Calculated properties

| compound | symmetry | functional | result |
|---|---|---|---|
| NiAs-type VTe | - | HSE06+D3 | theoretical band gap 0.9 eV |
| In5BiSe | P3 | r²SCAN+rVV10 | volume 29 Å³/atom |
| Ni4Bi2S | No. 63 | r²SCAN+rVV10 | density 10.19 g/cm³; energy above competing phases 110 meV/atom; cohesive energy 4.04 eV/atom; states at Fermi level 0.54 per eV per atom |
| MnRuSi2 | No. 4 | r²SCAN | formation energy -0.5 eV/atom |